Na3B3OBr in I4/mmm
functional: HSE
theoretical band gap: 1.62 eV

HfOF2 in Pnma
functional: r2SCANh
theoretical band gap: 6.87 eV